First-principles data

Within r2SCAN, V_{Ta}× (site 1 of 3) in a sheet of Ta₃WSe₈ (36-atom simulation cell) is found to have a density of states within about 0.4 eV of the Fermi level of 0.458 states/eV per atom.

Within PET-OMat-S (machine-learned potential), La₂Fe₂P₂N (No. 12) is found to have a formation energy of -1.08 eV per atom.

Within r2SCAN, Zn_{Mg} (site 3 of 3) in Mg₅In (No. 12) (1 in every 45 substituted) is found to have a substitution energy of 0.13 eV.

Sc₈AsP₃Sb₄ (No. 139) was studied in PBEsol, where its density of states within about 0.4 eV of the Fermi level equals 0.170 states/eV per atom, its shear modulus (Hill average) equals 47.08 GPa, its Young's modulus (Hill average) equals 118.9 GPa, its highest zone-centre vibration of the computed cell equals 299.2 cm⁻¹, its energy of mixing from Sc2AsSb and Sc2PSb in the P4/mmm structure equals -0.608 meV/atom and its Poisson's ratio (Hill average) equals 0.263.

Ir_{Sc}× in Sc₂ZrIr₉ (No. 123) (24-atom cell, chemical potentials of the pure elements) was studied in r2SCAN, where its formation energy equals 2.28 eV.

Sc5Pt4Ga (P4/mmm) was studied in PET-MAD-S 1.6 (machine-learned potential), where its volume equals 17.9 Å³ per atom.

Within PBEsol, Cu_{Ti} in Heusler TiCo₂Al (with 12.5% copper) is found to have a density of states within about 0.4 eV of the Fermi level of 0.676 states/eV per atom, a spin polarisation near the Fermi level of 16.83 %, a net spin moment of the cell of 3.907 μB and a largest spin moment on one atom of 0.323 μB.

Within PBEsol, V_{H}× in Cs₂PdH₂ (No. 139) (25-atom cell, chemical potentials of the pure elements) is found to have a formation energy of 1.51 eV.